LDA gives TiPtSe₄ [P2/m, monoclinic] a ΔE_f of -0.7 eV per atom.
AM05 gives Mn6AuGaC2 [P4/mmm] a computed band gap E_g of 0.0 eV.
PBEsol gives InGaP2 [P3m1] (+2% uniaxial strain along [11-20]) an average transverse strain of -0.501 %.
LDA predicts that MgBe₂As₂ [P-3m1, trigonal] (at the lattice parameters of MgBe₂P₂) (remark: doubtful: the gap is so narrow that the bands may be crossed or inverted) has a computed smallest direct gap of 2.542 eV.
PBE gives CoAgInSb [Pmn2₁, orthorhombic] a mean atomic volume of 20 Å^3/atom.
revPBE predicts that rock-salt ZrN has a DOS within ~0.2 eV of E_F of 0.344 states/eV per atom and an average electron speed at the Fermi level of 9.933 10⁵ m/s.
PBE+D3(BJ) gives O1-NiO2 [P-3m1] (+1.5% biaxial strain in the (0001) plane, other dimensions held) a strain energy of 5.063 meV atom⁻¹ and a half-trace of the in-plane stress tensor (compression negative) of 5.692 GPa.
PBE predicts that Mg₃Cd₃Zn₂O₈ [Pmm2, orthorhombic] ((001)-plane biaxial strain: +3%) (remark: doubtful) has a direction-averaged hole mass m_h (harmonic mean) of 3.620 m_e.